L12 VIr3(111)/hexagonal BaAgSb(0001) interface
functional: r2SCAN+rVV10
shortest interatomic distance across the interface: 3.18 Å
interfacial dipole: 3.72 eV

orthorhombic Pd7Se4(010)/trigonal TiS2(0001) interface
functional: r2SCAN+rVV10
shortest interatomic distance across the interface: 2.29 Å
interfacial dipole: -1.29 eV

δ-Ni2Si(100)/orthorhombic Rb2PtS2(001) interface
functional: r2SCAN+rVV10
shortest interatomic distance across the interface: 2.27 Å
interfacial dipole: 4.08 eV

fcc Pd(100)/cubic Si(100) interface
functional: r2SCAN+rVV10
shortest interatomic distance across the interface: 2.36 Å
interfacial dipole: 0.0141 eV

cubic VH2(111)/orthorhombic antiperovskite Ba3GeO(010) interface
functional: r2SCAN+rVV10
shortest interatomic distance across the interface: 1.77 Å
interfacial dipole: 2.52 eV

MAX-phase Zr2InN(10-10)/orthorhombic AlGaN2(010) [wurtzite (10-10)] interface
functional: r2SCAN+rVV10
shortest interatomic distance across the interface: 2.09 Å
interfacial dipole: -0.481 eV

hexagonal Ru(0001)/rhombohedral Sr2NI(10-14) interface, fit 2
functional: r2SCAN+rVV10
shortest interatomic distance across the interface: 1.82 Å
interfacial dipole: 2.60 eV

P63/mmc Ta2AlC(0001) on I-42d AgGaSe2(103)
functional: r2SCAN+rVV10
shortest interatomic distance across the interface: 2.53 Å
interfacial dipole: 0.0473 eV

trigonal TiTe2(0001)/rhombohedral CaCN2(01-12) interface
functional: r2SCAN+rVV10
shortest interatomic distance across the interface: 3.25 Å
interfacial dipole: 0.316 eV

Pm-3m Cu3Au(111) on C2/c CaAl4O7(100)
functional: r2SCAN+rVV10
shortest interatomic distance across the interface: 1.92 Å
interfacial dipole: 1.46 eV

Fd-3m C(111) on Cmce P(010), fit 2
functional: r2SCAN+rVV10
shortest interatomic distance across the interface: 1.87 Å

P4/mmm TiAl(101) on C2/c SnNb2O6(100)
functional: r2SCAN+rVV10
shortest interatomic distance across the interface: 1.92 Å
interfacial dipole: 0.914 eV

orthorhombic ZrGe2(010)/orthorhombic InS(010) interface
functional: r2SCAN+rVV10
shortest interatomic distance across the interface: 2.47 Å
interfacial dipole: -2.49 eV

P3121 GeO2(10-10) on P4/mmm Ca3BN3(110)
functional: r2SCAN+rVV10
shortest interatomic distance across the interface: 1.49 Å
interfacial dipole: 1.95 eV

β-WP2(010)/trigonal BaMg2P2(10-11) interface, fit 2
functional: r2SCAN+rVV10
shortest interatomic distance across the interface: 2.21 Å
interfacial dipole: 1.58 eV

hexagonal Re(0001)/rhombohedral KNdTe2(0001) interface
functional: r2SCAN+rVV10
shortest interatomic distance across the interface: 3.38 Å
interfacial dipole: 2.86 eV

L12 CuAu3(100)/cubic ZnGa2O4(100) interface
functional: r2SCAN+rVV10
shortest interatomic distance across the interface: 1.87 Å
interfacial dipole: -1.21 eV

tetragonal MnIr(110)/monoclinic LuNbO4(010) interface
functional: r2SCAN+rVV10
shortest interatomic distance across the interface: 1.93 Å
interfacial dipole: 0.541 eV

hexagonal LaCu2(10-11)/SnSe(010) (Cmcm) interface
functional: r2SCAN+rVV10
shortest interatomic distance across the interface: 2.45 Å
interfacial dipole: -0.586 eV

hexagonal NbSe2(0001)/monoclinic ZrO2(110) interface
functional: r2SCAN+rVV10
shortest interatomic distance across the interface: 2.92 Å
interfacial dipole: 0.134 eV

P-62m TaN(10-10) on Fd-3m MgAl2O4(111)
functional: r2SCAN+rVV10
shortest interatomic distance across the interface: 1.90 Å

orthorhombic BaPd(010)/rhombohedral SrCN2(01-12) interface
functional: r2SCAN+rVV10
shortest interatomic distance across the interface: 2.85 Å
interfacial dipole: 0.594 eV

δ-Ni2Si(101)/tetragonal Na2HgO2(110) interface
functional: r2SCAN+rVV10
shortest interatomic distance across the interface: 1.64 Å
interfacial dipole: 1.69 eV

fcc Al(100)/cubic CaSe(100) interface
functional: r2SCAN+rVV10
shortest interatomic distance across the interface: 2.76 Å
interfacial dipole: 1.03 eV

hexagonal C(0001)/tetragonal BaO2(001) interface, fit 2
functional: r2SCAN+rVV10
shortest interatomic distance across the interface: 2.83 Å
interfacial dipole: -0.138 eV

hcp Os(0001)/cubic MgAl2O4(111) interface, fit 2
functional: r2SCAN+rVV10
shortest interatomic distance across the interface: 2.21 Å
interfacial dipole: 4.71 eV

L12 NbRh3(110)/monoclinic Cu2GeSe3(010) interface
functional: r2SCAN+rVV10
shortest interatomic distance across the interface: 2.42 Å
interfacial dipole: -0.826 eV

α-V2C(110)/tetragonal PtS(101) interface
functional: r2SCAN+rVV10
shortest interatomic distance across the interface: 2.20 Å
interfacial dipole: -1.46 eV

δ-NbN(100)/cubic Si(100) interface
functional: r2SCAN+rVV10
shortest interatomic distance across the interface: 1.80 Å
interfacial dipole: -1.87 eV

hexagonal MoC(10-10)/hexagonal SrCuAs(10-10) interface
functional: r2SCAN+rVV10
shortest interatomic distance across the interface: 1.96 Å
interfacial dipole: 1.87 eV

trigonal Pr2O2S(0001)/cubic Si(111) interface, fit 4
functional: r2SCAN+rVV10
shortest interatomic distance across the interface: 1.73 Å

Pm-3m TiIr3(110) on C2/m Al2O3(100)
functional: r2SCAN+rVV10
shortest interatomic distance across the interface: 2.22 Å
interfacial dipole: 0.971 eV